DFT results

[HSE12s+SOC] Ca2YGa6, (10-10)-cut slab, film thickness ca. 13 Å, Miller–Bravais indices {11-20} in the hexagonal parent, Sc substitution at the outermost Ca positions: theoretical band gap = 0.00 eV
[DFT (PBEsol)] Au6Ag2Zn3 [C2/m]: theoretical band gap = 0.00 eV
[HSE03] LaIrZn [Pnma], (001)-oriented surface, 12.3 Å thick film: theoretical band gap = 0.00 eV
[HSE12s] ordered Ba0.2Ca0.8Te [C2/m]: theoretical band gap = 2.25 eV
[DFT (LDA)] ScZrAl [I4mm]: theoretical band gap = 0.00 eV
[hybrid DFT (HSE06)] CaCuZnAl [R3m], (11-20)-oriented surface, 8.5 Å thick film: theoretical band gap = 0.00 eV
[DFT (PBEsol)] LaSb2 [P21/c]: theoretical band gap = 0.00 eV [experimental value: LaSb2 (Cmce): band gap = 0 eV (a metal, no gap)]
[GW (G0W0@r2SCAN)] CsRbPtC2 [P3m1]: theoretical band gap = 1.94 eV